Calculated properties

[transition-state theory on HSE06-D3(BJ)//r2SCAN+rVV10] amorphous Si3N4 with 4.3 NH2 and 4.3 NH per nm², reaction NH2* + MeSO3H → O3SMe* + NH3 (MeSO3H = methanesulfonic acid), 1.16 nm² cell, gas at 10 Pa (remark: r2SCAN+rVV10 missed its lab check on sticking probabilities; its edge-sharing tetrahedra may be unusually reactive; one patch of a glass that a learned potential made; the slab has a lower form): Arrhenius activation energy of the reaction from the adsorbed state at 250 °C = 0.62 eV, log10 of the surface reaction rate constant relative to the adsorbed state, k in s⁻¹, T = 250 °C = 6.3, log10 of the back-reaction rate constant in s⁻¹ at 250 °C = 2.7, log10 of the reaction probability per impingement at T = 250 °C = -0.5
[transition-state theory on HSE06-D3(BJ)//r2SCAN+rVV10] dried non-crystalline SiO2 featuring exposed, strained Si sites and free OH groups at an areal density of 1.4 nm⁻², reaction [C6H5N]H* + MoCl5 → [C6H5N]MoCl4* + HCl at a full inhibitor layer of aniline (bound by aniline → C6H6N* + H*; 1.4 per nm²), A = 1.45 nm², P = 10 Pa (remark: not checked against measurements; its electronic state is in doubt; one patch of a glass that a learned potential made; the slab has a lower form; with estimated vibrations): Arrhenius activation energy of the reaction from the adsorbed state at 400 °C = 1.76 eV, log10 of the surface reaction rate constant relative to the adsorbed state, k in s⁻¹, T = 400 °C = 0.5, log10 of the back-reaction rate constant in s⁻¹ at 400 °C = 3.1, log10 of the reaction probability per impingement at T = 400 °C = -9.8
[transition-state theory on r2SCAN+rVV10] clean Ru(0001) surface, reaction AlH3(NMe3) → AlH2(NMe3)* + H* (AlH3(NMe3) = trihydrido(trimethylamine)aluminium), A = 1.01 nm², P = 10 Pa (remark: this method missed its lab check on sticking probabilities): Arrhenius activation energy of the reaction from the adsorbed state at 250 °C = 0.09 eV, log10(ν / s⁻¹) of the reaction out of the adsorbed state at 250 °C = 13.7, log10 of the surface reaction rate constant relative to the adsorbed state, k in s⁻¹, T = 250 °C = 12.8, log10 of the back-reaction rate constant in s⁻¹ at 250 °C = 12.9, log10 of the reaction probability per impingement at T = 250 °C = 0.0